Computed values

Crystal & Space group & Case & Theory & Remark & Result \\
\hline
TiIrZnAl & F-43m & -3% uniaxial strain along [111] & HSE06 & - & calculated band gap 0.68 eV \\
CsGaS2 & C2 & on the lattice of CsGaSe2 & DD-PBE0 & - & calculated smallest direct gap 5.171 eV \\
GaAlNP & R3m & - & PBEsol & - & shear modulus (Hill average) 50.84 GPa; Young's modulus (Hill average) 132.1 GPa; elastic constant C11 170.1 GPa; elastic constant C12 73.56 GPa; elastic constant C13 62.73 GPa; elastic constant C33 257.4 GPa \\
BrH$_{2}$I$_{3}$Tl$_{2}$ & Fmm2 & +0.5% (001) biaxial strain & PET-MAD-S 1.6 (machine-learned potential) & - & lowest optical phonon at the zone centre (negative if imaginary) 18.14 cm⁻¹ \\
ordered Ge$_{0.5}$Si$_{2.5}$C & P3m1 & - & r²SCAN & without LO-TO splitting & highest zone-center phonon frequency 722 cm-1 \\
AlLu & Pm-3m & uniaxial [001] strain of -1.6% & SevenNet-l3i5 (machine-learned potential) & without LO-TO splitting & highest zone-center phonon frequency 238 cm-1 \\
PbSc & Cmcm & - & HSE06 & - & density of states within about 0.2 eV of the Fermi level 0.442 states/eV per atom; mean Fermi velocity 5.792 10⁵ m/s \\
ordered In$_{0.5}$Ga$_{0.5}$As$_{0.5}$Sb$_{0.5}$ & Cc & - & PET-OMAD-S (machine-learned potential) & - & lowest optical phonon at the zone centre (negative if imaginary) 46.26 cm⁻¹ \\
AgCl$_{4}$Cu$_{3}$ & I-42m & +1.6% (001) biaxial strain & GFN1-xTB (tight binding) & - & calculated band gap 1.67 eV \\
A15 IrV$_{3}$ & - & uniaxial [001] strain of +1.5% & PBEsol+DMFT & - & largest lasting moment of a d shell in the paramagnet 0.136 μB; largest instantaneous moment of a d shell 1.859 μB; mass enhancement of the quasiparticles 1.235 \\
GaGeO$_{3}$ & P-31m & uniaxial [11-20] strain of -2.4% & SevenNet-0 (machine-learned potential) & - & energy relative to the unstrained cell 3.940 meV/atom; uniaxial stress, positive in tension -3.968 GPa \\
MoN$_{2}$Zn & P6$_{3}$/mmc & - & TASK & - & mean electron effective mass 0.55 m_e \\
AsCuGeSe & R3m & - & SevenNet-l3i5 (machine-learned potential) & - & elastic constant C44 16.68 GPa; Poisson's ratio (Hill average) 0.351; longitudinal speed of sound in a polycrystal 3.862 km/s; transverse speed of sound in a polycrystal 1.851 km/s; elastic Debye temperature 218.7 K \\
CaMgGa3 & I-4m2 & - & PET-OMat-S (machine-learned potential) & without LO-TO splitting & highest zone-center phonon frequency 251 cm-1 \\
TiVN & P4/mmm & - & r²SCAN & - & density 5.461 g/cm³; mean distance to the nearest neighbour 1.989 Å; lattice constant a 2.982 Å; lattice constant c 3.857 Å; mean distance from the V site to its 2 nearest neighbours 1.929 Å \\
AlMoNi & P-6m2 & - & HSE06 & - & density of states within about 0.2 eV of the Fermi level 0.632 states/eV per atom; spin polarisation near the Fermi level 32.10 %; largest spin moment on one atom 0.828 μB \\
ordered Sr$_{2}$Ge$_{0.5}$Sn$_{0.5}$ & R-3m & - & PET-OMAD-S (machine-learned potential) & - & volume 38.6 Å³/atom \\
CsLaO$_{2}$ & R-3m & - & PBEsol & - & static dielectric constant 24.1 \\
Al4P2AsSb & Amm2 & -1.5% biaxial strain in the (001) plane & PBEsol & - & volume 22.7 Å³/atom \\
MoO$_{8}$WZr & P3m1 & - & HSE06+D3 & - & highest zone-centre vibration of the computed cell 1065 cm⁻¹ \\
InScSe$_{3}$ & P2$_{1}$/m & - & r²SCAN & - & static dielectric constant 11.4 \\
Hf$_{2}$In$_{3}$Zr & Cmmm & - & PBEsol & - & calculated band gap 0.00 eV \\
C$_{4}$Ta$_{2}$VW & Amm2 & - & PBEsol & - & elastic Debye temperature 546.0 K \\
H$_{5}$KNa$_{2}$Zn & Immm & -1.5% (001) biaxial strain & HSE06 & - & calculated smallest direct gap 2.933 eV \\
ordered Sc$_{0.5}$Ga$_{0.5}$N & P2/m & - & r2SCAN0 & - & calculated band gap 3.46 eV \\
PtO2 & P63mc & +2% biaxial strain in the (0001) plane, other dimensions held & evGW@r2SCAN & - & calculated smallest direct gap 3.605 eV \\
GeSi$_{2}$ & Imma & -3% biaxial (001) strain at constant perpendicular cell length & HSEsol & - & calculated smallest direct gap 1.432 eV \\
C$_{2}$HfSi & R3m & - & HSE06 & - & calculated band gap 2.04 eV \\
antiperovskite AlCLa$_{3}$ & - & - & PBEsol & - & volume 27.0 Å³/atom \\
N$_{4}$NbTi$_{2}$Zr & R3m & - & PET-OMAD-S (machine-learned potential) & - & shear modulus (Hill average) 143.5 GPa; Young's modulus (Hill average) 364.3 GPa; elastic constant C11 437.6 GPa; elastic constant C12 146.7 GPa; elastic constant C13 200.0 GPa; elastic constant C33 399.5 GPa \\
Ca$_{4}$O$_{5}$Zn & I4 & shear strain of +5.4% between the [001] and [110] directions & PBEsol & - & lowest optical phonon at the zone centre (negative if imaginary) 98.74 cm⁻¹ \\
MgPb$_{3}$S$_{4}$ & R-3m & - & PET-MAD-S 1.6 (machine-learned potential) & - & volume 24.4 Å³/atom \\